Crystal	Case	Functional	Remark	Result
substitutional nitrogen impurity (N_O) in amorphous InGaZnO₄	O site, original bond lengths 1.89 Å (Ga), 1.95 Å (Zn), 2.12 Å (In)	r²SCAN	a learned potential made the glass; not checked against measurements, and a related check on crystals missed; a single hole may be bound too weakly; one site in one model; includes a lasting rearrangement of the glass	transition level below conduction band (+1/0) 0.86 eV; transition level above valence band (+1/0) 0.43 eV
single F-for-O substitution in an amorphous oxide with cation composition In:Ga:Zn = 5:1:3	O site, original bond lengths 1.88 Å (Ga) and 2.16, 2.18, 2.23 Å (In)	r²SCAN	a learned potential made the glass; not checked against measurements; one site in one model; in a larger cell the conduction band may take its electrons; includes a lasting rearrangement of the glass	transition level below conduction band (+1/-1) -1.05 eV